Computed values

- a-Ge–Te (14 at.% Ge and 86 at.% Te): r²SCAN+rVV10 (remark: a learned potential made the glass; the Young's modulus and mean coordination missed their lab checks) mean bond length 2.750 Å